crystal & symmetry & system & method & remark & isotropic part of the ²⁹Si hyperfine tensor [MHz] & axial component b of the ²⁹Si hyperfine tensor (A∥ = a + 2b) [MHz] \\
\hline
diamond cubic Si & Fd-3m & Fe_i–In_Si pair, charge +1, spin 2, about Cs symmetry, nucleus: Si with 4 Si at 2.36 to 2.41 Å and 1 Fe at 2.83 Å, 2.83 Å from the atom with the most spin & DD-PBE0 on HSE06 geometries & the isotropic part lacks core polarization & -4.98 & 0.48 \\